Calculated properties

Within r2SCAN, Co3P (Cmcm) is found to have a magnetic moment of 0.70 μ_B/atom.

tetragonal MoNaK2F6 (I4/m) was studied in PBE, where its density equals 3.22 g/cc, its energy relative to competing phases equals 0 meV per atom and its cohesion energy equals 4.24 eV/atom. Experimentally, MoNaK2F6 (elpasolite, Fm-3m) has a density of 3.2 g/cm³ (powder).